First-principles data

At the r²SCAN+rVV10 level, SrLa₂AlN in P4/mmm shows a reflectance (450 nm) of 46 %, a reflectance (550 nm) of 48 %, a reflectance (633 nm) of 52 % and a reflectance (650 nm) of 51 %.

According to DFT-r2SCAN, Sr4Mg3 in I4/mmm has a reflectance (450 nm) of 62 %, a reflectance (550 nm) of 69 %, a reflectance (633 nm) of 68 % and a reflectance (650 nm) of 68 %.